{"formula": "Ag2 Se1 Sn1 Te2(110) slab", "sg": "Cmc21", "case": "SnTeSe-terminated, with Ag beneath", "xc": "r2SCAN+rVV10", "outer atoms move out from slab middle (Se) [Å]": 0.20, "outer atoms move out from slab middle (Te) [Å]": 0.10, "outer atoms move out from slab middle (Sn) [Å]": -0.71}